Computed values

With r2SCAN with HSE06 band edges, we obtain for chlorine at the oxygen position (Cl(O)) in GeO₄Sr₂ (space group Fddd) (in the growth that favours it most) a formation energy with Fermi level at valence band top (charge +1) of -1.09 eV. Calculations on vanadium at the magnesium position in wurtzite-derived Mg₂N₃P (in the growth that favours it most) with r2SCAN with HSE06 band edges yield a formation energy with Fermi level at valence band top (charge +1) of -0.90 eV.